First-principles data

Q: What does r2SCAN meta-GGA give for interstitial Cu at the As core of the perfect 60° dislocation in AlAs (F-43m) (Burgers vector 1/2⟨110⟩, line along ⟨110⟩, glide plane (111), core structure: glide set, with a 5/7 ring and a single period, one defect per 16.1 Å of line)?
A: The distance from Cu to its nearest atom (in the bulk, charge +1) is 2.49 Å and the Löwdin charge of Cu (in the bulk, charge +1) is 0.83 e.

Q: What does DFT (PBEsol) give for Cu on Ag's site at the 1/2⟨110⟩ edge dislocation in Ag (Fm-3m) (Burgers vector 1/2⟨110⟩, line along ⟨112⟩, glide plane (111), one defect per 9.9 Å of line)?
A: The distance from Cu to its nearest atom (at the core) is 2.65 Å, the Löwdin charge of Cu (at the core) is 0.24 e, the distance of its best site from the core's centre is 5.5 Å and the excess Voronoi volume of its best site in the clean core is -2.0 %.

Task: estimate the r2SCAN meta-GGA result for Cu_Al at the Al core of the 30° Shockley partial dislocation in cubic AlSb (aluminum antimonide) (F4̄3m) (Burgers vector 1/6⟨112⟩, line along ⟨110⟩, glide plane (111), core structure: glide set, with its core atoms paired along the line, one defect per 17.5 Å of line).
Answer: distance from Cu to its nearest atom (in the bulk, charge -2) 2.54 Å and Löwdin charge of Cu (in the bulk, charge -2) 0.65 e